Formula, Symmetry, Case, Method, Result
SmBi2O4Cl, P4/mmm, "Si substituting for Bi, 1 in 8", DFT (PBEsol), DOS within ~0.4 eV of E_F 0.726 states/eV per atom; spin polarization near E_F 96.75 %; net spin magnetisation per cell 20.77 μ_B; maximum spin magnetic moment on a single atom 5.064 μ_B
Zr₄GaAl, "P4/mcc, No. 124", "Zr_Al⁰, cell size N_atoms = 24", HSE06 hybrid DFT, DOS within ~0.4 eV of E_F 0.685 states/eV per atom